Q: What does RPBE//r²SCAN+rVV10 give for the reaction F* + H* → HF (ligand's removal by adsorbed hydrogen; following HF → F* + H*) on adsorbate-free Ir(111) (1.02 nm² surface cell) (remark: not checked against measurements)?
A: The net reaction energy to the desorbed, separated products is -0.33 eV, the ΔE(ads. products), pre-desorption reaction energy is -0.23 eV and the desorption energy of the volatile product is -0.11 eV.

Q: What does rev-vdW-DF2 give for the surface reaction SiBr2Cl2_ads → SiBr2Cl_ads + Cl_ads on C54-type TiSi2(131) terminated by both Si and Ti atoms (axis convention a < b < c) (remark: this method missed its lab check; it probably has a faster way to split)?
A: The intrinsic activation energy of the surface step, from the adsorbed reactant is 0.03 eV and the transition-state energy referenced to the vapor-phase reactant is -0.85 eV.

Task: estimate the transition-state theory on ωB97M-V//r²SCAN+rVV10 result for the reaction O-H* + HfCp2Me2 → O-Hf(C5H5)Me2* + CpH (HfCp2Me2 = bis(cyclopentadienyl)dimethylhafnium) on a-Al2O3 with a surface OH coverage of 7.2 per nm² (1.11 nm² slab cell, gas phase at 10 Pa) (remark: r2SCAN+rVV10 missed its lab check on sticking probabilities; a lower path may exist; includes a surface proton's move; one patch of a glass that a learned potential made; the slab has a lower form; with estimated vibrations).
Answer: log10 of the net rate per site in s⁻¹ at 150 °C, for this reaction in the absence of competing ones -2.0, log10 of the net rate per site in s⁻¹ at 250 °C, for this reaction in the absence of competing ones -2.2, log10 of the net rate per site in s⁻¹ at 350 °C, for this reaction in the absence of competing ones -2.3 and log10 of the net rate per site in s⁻¹ at 450 °C, for this reaction in the absence of competing ones -2.3

Task: estimate the optB88-vdW//rev-vdW-DF2 result for MoOI3 on Mo(110) with 8.0 preadsorbed O atoms per nm² (surface cell area 1.12 nm²) (remark: the same calculation in rev-vdW-DF2 missed its lab check on clean surfaces; the layer rearranges into a higher form than its reference, and a lower one may exist; an adsorbed state may be short-lived).
Answer: E_ads − E_ads(clean surface), positive if weaker 2.35 eV

Q: What does dielectric-dependent range-separated hybrid r²SCAN give for Mn_Hf in free-standing monolayer 1T-HfS2?
A: The maximum stable defect charge q_max is 2 e and the stable charge state, min. is -2 e.

Q: What does TASK on r²SCAN geometries give for Ta-doped In2O3 (Ia-3, 9.5×10²⁰ cm⁻³, 3.12% of In sites substituted) (neutral dopant in a periodic supercell, site coordinated by 6 O, undoped r2SCAN lattice parameters, site symmetry 2, without SOC) (remark: not checked against measurements; another form is close in energy, and other methods may prefer it)?
A: The doped-to-undoped band velocity ratio at the Fermi surface, corrected for supercell band folding is 0.87, the unfolded-band spectral weight at kF is 86 %, the projection of the band onto Ta atoms at the Fermi surface is 7.4 % and the projected weight of the undoped band on the atom to be replaced, at the Fermi surface is 1.7 %.

Task: estimate the PBEsol ΔSCF on r²SCAN+rVV10 geometries result for a surface Al atom (bonded to 6 Ru and 2 Al, and to F of the adsorbate; 0.1 Å above the adsorbate-free surface's top heavy atom) beside reacted SF6 (split into F3S (on Ru), 2 × F (on Al and Ru) and F (on Al)) on bare RuAl(110) surface (coverage = 1.00/nm2) (remark: its lab check passed, but had no case like this; other products may be lower).
Answer: Al 2p3/2 binding energy shift relative to the substrate peak 0.63 eV

Q: What does LAK on r²SCAN geometries give for β-phase Ga2O3 (C2/m) doped on Ga sites to W/(W + Ga) = 2.5 at.% (9.5×10²⁰ W atoms/cm³) (periodically repeated neutral dopants, site with 6 O neighbors, r2SCAN lattice constants of the pristine host, no SOC) (remark: the same calculation in HSE06 missed its lab check; dopant states pin the Fermi level, so the carrier count is an estimate)?
A: The rigid-band optical effective mass of the undoped host along the a axis at the same electron density is 0.293 m_e, the optical effective mass along b of the undoped host in the rigid-band approximation at the same electron concentration is 0.293 m_e and the optical mass m*_opt normal to the ab plane (undoped host, rigid bands, same electron concentration) is 0.285 m_e.

Q: What does a collision-limit estimate on CCSD(T)//PBE0-D3(BJ) give for the gas-phase reaction Mo(O)H4 → Mo(O)H3 + H (remark: not checked against measurements; a structure keeps a stray imaginary mode)?
A: The upper limit of log10 k∞ (k∞ in s⁻¹) at 200 °C is -11.6, the upper limit of log10 k∞ (k∞ in s⁻¹) at 300 °C is -6.5 and the upper limit of log10 k∞ (k∞ in s⁻¹) at 400 °C is -3.0.

Q: What does transition-state theory on rev-vdW-DF2//r²SCAN+rVV10 give for the reaction AlMe2(OiPr) → AlMe(OiPr)* + Me* (AlMe2(OiPr) = isopropoxodimethylaluminium) at a full inhibitor layer of acetylacetone (enol) (bound by Hacac → C5H7O2* + ½ H2; 2.7 per nm²) on clean tungsten (110) surface (1.48 nm² slab cell, gas phase at 10 Pa) (remark: not checked against measurements; from a constrained structure, not a true saddle; the product can fall back, so it assumes a further step that takes 1 s; with estimated vibrations)?
A: The log10 of the net rate per site in s⁻¹ at 150 °C, for this reaction in the absence of competing ones is -18.1, the log10 of the net rate per site in s⁻¹ at 250 °C, for this reaction in the absence of competing ones is -17.7 and the log10 of the net rate per site in s⁻¹ at 350 °C, for this reaction in the absence of competing ones is -17.4.

Task: estimate the r2SCAN result for Cl substituting for Si at the coincidence interface of Si-terminated NiSi2(111) with Ti-terminated TiN(111) (one solute atom per 0.88 nm², with TiN strained -2.8% and -2.8% to fit a 7:12 surface-cell match at 10.9° rotation) (remark: this method missed its lab check; an idealized interface, with no sites tried inside the TiN; the conductor would break within itself first).
Answer: free-surface minus interface segregation energy per solute atom (Rice-Wang, negative = embrittling), with the solute on the TiN fracture surface -4.03 eV and change in ideal work of separation per unit area on solute segregation, solute remaining on the TiN surface -0.73 J/m²

Q: What does r2SCAN give for an O atom (bonded to 2 Ga and 1 Zn; 3.20 Å from the defect) at an O vacancy holding two H (charge +2; as one H on metal and a hydroxyl; the missing O was bonded to 3 Ga; nearest metals Ga at 1.8 Å, Ga at 2.4 Å, Ga at 2.8 Å, Ga at 2.9 Å and Ga at 3.1 Å) in amorphous In-Ga-Zn oxide (In:Ga:Zn = 1:4:1) (remark: such values missed their lab check; a learned potential made the glass)?
A: The electric quadrupole coupling constant C_Q of the O-17 nucleus is 4.93 MHz and the EFG asymmetry parameter η is 0.62.

Q: What does B2GP-PLYP-D3(BJ)//ωB97X-D3(BJ) give for the gas-phase dissociative ionization e⁻ + SnCl3(NCO) → SnCl3⁺ + NCO + 2 e⁻ (remark: not checked against measurements)?
A: The thermodynamic threshold energy at 0 K is 12.27 eV.

Q: What does binary-encounter-Bethe (BEB) theory on Hartree-Fock orbitals with an ωB97M-V threshold give for gaseous CuCp(OH) (name: (cyclopentadienyl)(hydroxo)copper) (remark: not checked against measurements; Hartree-Fock's electronic state may differ from DFT's)?
A: The maximum total electron ionization cross section σ_max is 14.4 Å² and the electron energy at the peak of the ionisation cross section is 84 eV.

Task: estimate the ωB97M-V//ωB97X-D3(BJ) result for the gas-phase dissociative electron attachment e⁻ + Ga(C5Me5) → Ga + C5Me5⁻ (remark: not checked against measurements).
Answer: thermodynamic threshold energy at 0 K 2.08 eV

Q: What does PBEsol ΔSCF on HSE06 geometries give for a Hf atom (bonded to 1 H at 2.00 Å and 7 O at 2.06 to 2.31 Å; bonded to the added H; 4.1 Å into the monoclinic HfO2 from the interface) at interstitial H (charge -1; 4.5 Å into the monoclinic HfO2 from the interface) in a stack of m-HfO2(001) on a-SiO2 (remark: atoms' shifts narrowly missed their lab check; one small model of the interface; the frozen core made Hf's shifts 21% too large in test molecules)?
A: The Hf 4f BE shift vs. the mean BE inside defect-free m-HfO2 is -0.50 eV, the Hf 4f core-level shift in the initial-state approximation, referenced to the average over interior sites of defect-free m-HfO2 is -0.39 eV and the core-hole screening contribution to the Hf 4f binding energy shift, referenced to the average over interior sites of defect-free m-HfO2 is -0.11 eV.